Computed values

Al2C3N6 (R-3c) / Boltzmann equation in the hybrid HSE06 / coherence fraction κC/κL at room temperature (HSE06, BTE): 5.11 % / max/min LTC anisotropy at room temperature (DFT-HSE06 + BTE): 1.45 / smallest principal value of the HSE06 BTE lattice thermal conductivity tensor at room temperature: 11.71 W/mK / average phonon linewidth as a percentage of frequency at room temperature from a BTE calculation at the HSE06 level: 1.21 % / directionally averaged HSE06 κL at room temperature: 13.5 W/mK
ScAl2CON (R-3m) / G0W0 from r2SCAN / smallest direct bandgap in single-shot GW (G₀W₀) with spin–orbit effects: 2.61 eV / calculated energy of the minimum direct gap above Eg in G₀W₀ with SO coupling: 1.18 eV
Zn4MgTe5 (P3m1) / HSE06 / calculated E_gap: 2.17 eV
YF3 (P-3c1) / r2SCAN0 / ΔEf: -4.58 eV/atom; vs observed: YF3 (Pnma): formation enthalpy -1718.4 kJ/mol (298 K)